Computed values

α-aluminum trifluoride in #167, Ir(Al) defect by r²SCAN (remark: this charge state isn't settled) => nearest-neighbour Ir–F distance, charge state +2 1.88 angstrom, iridium displacement from the lattice site in the +2 charge state 0.01 angstrom, nearest-neighbour Ir–F distance, charge state +1 1.95 angstrom, iridium displacement from the lattice site in the +1 charge state 0.01 angstrom, nearest-neighbour Ir–F distance, charge state 0 1.99 angstrom, iridium displacement from the lattice site in the 0 charge state 0.01 angstrom